Br6Cs2IrLi (space group P-3m1, no. 164) by r2SCAN+rVV10 -> mean Bader charge (Cs) 0.85 e, mean Bader charge (Li) 0.90 e, mean Bader charge (Ir) 0.68 e, mean Bader charge (Br) -0.55 e
B4Mn2Ti (space group Immm, no. 71) by r2SCAN -> colour CIELAB (L*) 78, colour CIELAB (a*) 1, colour CIELAB (b*) 5, colour CIELAB (C*) 5
Br6CsPbRu (space group C2, no. 5) by r2SCAN+rVV10 -> field gradient Vzz (Pb) 11.1 ×10²¹ V/m², field gradient's asymmetry (Pb) 0.38, field gradient Vzz (Ru) -18.5 ×10²¹ V/m², field gradient's asymmetry (Ru) 0.11, quadrupole coupling size (Ru) 206 MHz, highest NQR line (Ru) 61.6 MHz
K2Al(IO3)6 (space group R-3) by r2SCAN -> states at the Fermi level 0.28 per eV per atom
Cu3O12Ru4 (space group Im-3, no. 204) by r2SCAN (remark: metallic, and in good metals electrons carry most of the heat) -> bulk over shear modulus 2.21, longitudinal sound speed 7.65 km/s, transverse sound speed 4.06 km/s, mean sound speed 4.54 km/s, Debye temperature 619 K, minimum lattice thermal conductivity 1.8 W/(m K)
FeTaTe2 (space group P2_1/c, no. 14) by r2SCAN+rVV10 -> elastic constant (C46) -18.3 GPa
acetonitrile (space group P2_1/c, no. 14) by r2SCAN+rVV10 -> formation energy -0.01 eV/atom
Co4Ni3Pd (space group C2/m, no. 12) by r2SCAN -> elastic constant (C44) 81.1 GPa, elastic constant (C55) 68.2 GPa, elastic constant (C66) 75.6 GPa, elastic constant (C15) 9.7 GPa, elastic constant (C25) -45.3 GPa, elastic constant (C35) 35.3 GPa
BiCa5Zn2 (space group I4/mcm, no. 140) by r2SCAN -> mean Bader basin volume (Ca) 18.2 Å³, mean Bader basin volume (Zn) 43.2 Å³, mean Bader basin volume (Bi) 63.8 Å³
FeKNaO3 (space group C2/c, no. 15) by r2SCAN -> slowest magnon speed 0.57 km/s
C17H17BrN2 (space group P-1, no. 2) by r2SCAN+rVV10 -> distance to the next valence band 0.00 eV
Ag3Sc3ZrS8 (space group R-3m) by r2SCAN -> bulk over shear modulus 4.70, longitudinal sound speed 4.43 km/s, transverse sound speed 1.80 km/s, mean sound speed 2.04 km/s, Debye temperature 222 K, minimum lattice thermal conductivity 0.59 W/(m K)
CrTiNbO6 (space group P42nm) by r2SCAN+U -> mean Bader basin volume (Cr) 7.7 Å³, mean Bader basin volume (Ti) 6.8 Å³, mean Bader basin volume (Nb) 8.8 Å³, mean Bader basin volume (O) 12.2 Å³
SrAg(SO4)2 (space group P-1) by r2SCAN -> largest spin moment within a sphere 0.50 μB
TiVS3 (space group P21/m) by r2SCAN -> nearest neighbours (V–S) 2.28 Å, nearest neighbours (Ti–S) 2.40 Å
BiAs (space group Fm-3m) by r2SCAN+rVV10 -> interband ε2 (0.5 eV) 206, interband ε2 (0.75 eV) 486, interband ε2 (1 eV) 248, interband ε2 (1.25 eV) 91, interband ε2 (1.5 eV) 41, interband ε2 (2 eV) 12